Calculated properties

monoclinic C2 N4 Nb3 Ta3 (Cm, no. 8), external pressure of 5 GPa / PBEsol / maximum first-shell bond length around niobium: 2.221 angstrom / volume change: -1.407 %